crystal & symmetry & system & theory & result & measured \\
\hline
GdAuTe2 & C2/m & - & r²SCAN & bulk elastic modulus 34 GPa & - \\
trigonal BaMnO$_6$Te & #149 & - & Slack's formula on r2SCAN's elastic constants & κ$_L$ (Slack, 300 K) 5.2 W/(m K) & - \\
tetragonal AlGaP$_2$ & #115 & - & HSE06 with spin-orbit coupling where it matters, averaged at 300 K & ⟨m$_h$*⟩ (HSE06) 0.58 mₑ & - \\
tetragonal AgCu$_2$S$_4$Sb & #82 & - & r2SCAN+rVV10 & bulk elastic modulus 73 GPa & - \\
Mg2In2Se5 & P-3m1 & - & a photodiode's simulation (drift-diffusion, with HSE06's gap and AMSET on r2SCAN's bands) & PD bandwidth 4.18 GHz; bandwidth-efficiency product 4.03 GHz; photodiode saturation current density 377.7 A/cm²; QE at 670 nm 96 % & - \\
orthorhombic GeO$_4$Sn & #65 & - & PBEsol, with HSE06's band energies & acoustic phonon contribution to electron resistivity (to the nearest 5%) 5 %; τ$_m$ (electrons) 56 fs; μ$_e$ (best axis, full e–ph matrix elements) 480 cm²/Vs; absolute value of the Seebeck coefficient S at n = 10¹⁸ cm⁻³ (n-type, same model) 260 uV/K; conduction-band density-of-states mass from the HSE06 band structure 0.24 mₑ; n-type weighted mobility μ$_n$(m$_d$*/m$_0$)^(3/2) 47 cm²/Vs & - \\
Th3Hg2C & Pmmn & - & r²SCAN & formation enthalpy -0.39 eV atom⁻¹ & - \\
YScSi & I4/mmm & - & r²SCAN & average volume per atom 22.9 Å3/atom & - \\
CoCr$_2$O$_4$ spinel & - & - & r2SCAN+U & mean linear CTE at 300 K (r2SCAN+U, full QHA) 5.1 ppm/°C; percentage of the positive CTE contribution offset by negative-Grüneisen modes at 300 K (r2SCAN+U) 5 % & linear thermal expansion coefficient 7.5 10⁻⁶/K (spinel, mean value) \\
BaSrMo2O6 & Fm-3m & (110) surface & r²SCAN & surface energy σ 1.41 J/m^2 & - \\
trigonal GeO$_6$SrTe & #149 & - & r2SCAN with independent particles and HSE06's gap, at long wavelengths & independent-particle birefringence Δn in the long-wavelength limit 0.044; n(0) (IPA) 1.77 & - \\
InGaAl2O6 & C2/c & - & r²SCAN & phonon thermal conductivity κ$_{ph}$ in the direction where it is highest, from the Boltzmann equation with r2SCAN at 300 K 7.71 W/(m K) & - \\
tetragonal AlPd$_4$ & #87 & - & r²SCAN & magnetic moment per atom 0.00 μB per atom & - \\
Sc4Zn3Ga & R-3m & (10-10) surface & r²SCAN & surface energy σ 1.54 J/m^2 & - \\
monoclinic LaO$_8$RbW$_2$ & #12 & - & r2SCAN with independent particles and HSE06's gap, at 589 nm & refractive-index anisotropy Δn at 589 nm (when below the direct energy gap) 0.025; refractive index at 589 nm (for photon energies below the direct gap) 2.05 & - \\
tetragonal LiSb$_2$Sr & #129 & - & r2SCAN+rVV10, with independent particles & extinction coefficient κ of the film at a wavelength of 365 nm 1.49; film refractive index at 365 nm 2.47 & - \\